Formula; Space group; System; measured; Functional; Remark; Formation energy [eV per atom]
Co5Ni3; I-4m2; -; -; rev-vdW-DF2; doubtful: it includes the strain energy of another functional's geometry; 0.00
La2GeBr2; R-3m; -; -; r2SCAN+D3(BJ); -; -1.86
Pb3Y2MoO9; P-3m1; -; -; revTPSS; doubtful: it includes the strain energy of another functional's geometry; -2.09
Cs4Cu2PBi; Amm2; -; -; r2SCAN; -; -0.37
RuAgCo; P3m1; -; -; r2SCAN; doubtful: it includes the strain energy of another functional's geometry; 0.33
Y3BiO6; R-3; -; -; r2SCAN+rVV10; doubtful: it includes the strain energy of another functional's geometry; -3.26
Sc3InB2N6; Amm2; -; -; PBEsol; -; -0.68
KLiSn4Br10; I422; -; -; LAK; doubtful: it includes the strain energy of another functional's geometry; -1.20
Pd9InSn2; P4/mmm; -; -; SevenNet-0 (machine-learned potential); -; -0.48
SrCa3Au4; P3m1; -; -; r2SCAN+rVV10; -; -0.55
NaSr2Ca2B3N6; Fmmm; -; -; PBEsol; -; -1.12
Ir3GaGe2; P6/mmm; -; -; HSE06; doubtful: it includes the strain energy of another functional's geometry; -0.35
Re3Si; Fm-3m; -; Re3Si (phase not stated): formation enthalpy -12.6 kcal/mol (298 K); LDA; -; 0.12
Ta3Mn2Pd; P4/mmm; -; -; OFR2; doubtful: it includes the strain energy of another functional's geometry; -0.22
TiTcPtAl; F-43m; -; -; RPA@r2SCAN; -; -0.88
AgAlSnSe4; I-4; -; -; SCAN; doubtful: it includes the strain energy of another functional's geometry; -0.56
CaTiSeO6; P-31m; -; -; SevenNet-0 (machine-learned potential); -; -1.89
MgGaAlSe2TeS; P1; P1 order with 67% unlike pairs; -; PET-MAD-S 1.6 (machine-learned potential); -; -0.99
Cd3SbI3; Pm-3m; -; -; r2SCAN; -; -0.47
BaSeI; Immm; -; -; PBEsol; -; -1.70
Cd5Mg2S6Se; R3m; -; -; r2SCAN; -; -1.02
MnReB8; P2/m; -; -; PBEsol; -; -0.21
BaInCuTe2Se; Cmc21; -; -; PET-OMat-S (machine-learned potential); -; -0.74
C9H7P3; P-1; -; -; HSE06+D3(BJ); doubtful: it includes the strain energy of another functional's geometry; 0.32